Calculated properties

At the transition-state theory on ωB97M-V//r2SCAN+rVV10 level, pyrrole adsorbed on amorphous SiO2 with 4.1 OH per nm² (1.45 nm² cell) (remark: not checked against measurements; one patch of a glass that a learned potential made; the reference surface relaxed to a lower form; the slab has a lower form) shows a Arrhenius activation energy of molecular desorption (250 °C) of 0.78 eV, a log10 of the rate constant of molecular desorption in s⁻¹ (150 °C) of 6.9, a log10 of the rate constant of molecular desorption in s⁻¹ (250 °C) of 8.7, a log10 of the rate constant of molecular desorption in s⁻¹ (350 °C) of 9.9 and a log10 of the rate constant of molecular desorption in s⁻¹ (450 °C) of 10.7. According to transition-state theory on rev-vdW-DF2//r2SCAN+rVV10, bis(ethylcyclopentadienyl)ruthenium adsorbed on a full inhibitor layer of 1,2,4-triazole (bound by triazole → C2H3N3*; 3.8 per nm²) on bare (0001) face of ruthenium (1.57 nm² of surface per supercell) (remark: not checked against measurements; with estimated vibrations) has a Arrhenius activation energy of molecular desorption (250 °C) of 0.59 eV, a log10 of the rate constant of molecular desorption in s⁻¹ (150 °C) of 11.2 and a log10 of the rate constant of molecular desorption in s⁻¹ (250 °C) of 12.5. At the transition-state theory on optB88-vdW//r2SCAN+rVV10 level, tricarbonyl(trimethylenemethane)ruthenium adsorbed on a full inhibitor layer of CF3COOH (bound by CF3COOH + NH2* → C2O2F3* + NH3; 3.4 per nm²), less one molecule per cell, on a-Si3N4 slab terminated by NH2 (4.3 nm⁻²) and NH (4.3 nm⁻²) (1.16 nm² of surface per supercell) (remark: not checked against measurements; one patch of a glass that a learned potential made; the slab has a lower form; with estimated vibrations) shows a Arrhenius activation energy of molecular desorption (250 °C) of 0.81 eV, a log10 of the rate constant of molecular desorption in s⁻¹ (150 °C) of 7.9, a log10 of the rate constant of molecular desorption in s⁻¹ (250 °C) of 9.8 and a log10 of the rate constant of molecular desorption in s⁻¹ (350 °C) of 11.0. According to transition-state theory on r2SCAN+rVV10, diethyl sulfide adsorbed on bare Mo(110) (1.12 nm² cell) has a Arrhenius activation energy of molecular desorption (250 °C) of 2.26 eV, a log10 of the prefactor of molecular desorption in s⁻¹ (250 °C) of 17.2, a log10 of the rate constant of molecular desorption in s⁻¹ (150 °C) of -9.8, a log10 of the rate constant of molecular desorption in s⁻¹ (250 °C) of -4.6, a log10 of the rate constant of molecular desorption in s⁻¹ (350 °C) of -1.1 and a log10 of the rate constant of molecular desorption in s⁻¹ (450 °C) of 1.4. At the transition-state theory on r2SCAN+rVV10 level, trimethylaluminium adsorbed on a full inhibitor layer of acetic acid (bound by AcOH + OH* → C2H3O2* + H2O; 5.4 per nm²), less one molecule per cell, on a-Al2O3 slab with 7.2 surface OH per nm² (1.11 nm² of surface per supercell) (remark: not checked against measurements; one patch of a glass that a learned potential made; the reference layer relaxed to a lower form; the slab has a lower form; with estimated vibrations) shows a Arrhenius activation energy of molecular desorption (250 °C) of 1.47 eV, a log10 of the prefactor of molecular desorption in s⁻¹ (250 °C) of 19.4, a log10 of the rate constant of molecular desorption in s⁻¹ (150 °C) of 1.8, a log10 of the rate constant of molecular desorption in s⁻¹ (250 °C) of 5.2 and a log10 of the rate constant of molecular desorption in s⁻¹ (350 °C) of 7.4. According to transition-state theory on r2SCAN+rVV10, W(CO)6 adsorbed on bare (110) face of tungsten (1.13 nm² of surface per supercell) (remark: the adsorbed molecule has a nearly broken bond) has a Arrhenius activation energy of molecular desorption (250 °C) of 5.59 eV, a log10 of the prefactor of molecular desorption in s⁻¹ (250 °C) of 19.9, a log10 of the rate constant of molecular desorption in s⁻¹ (150 °C) of -46.7, a log10 of the rate constant of molecular desorption in s⁻¹ (250 °C) of -33.9, a log10 of the rate constant of molecular desorption in s⁻¹ (350 °C) of -25.3 and a log10 of the rate constant of molecular desorption in s⁻¹ (450 °C) of -19.1.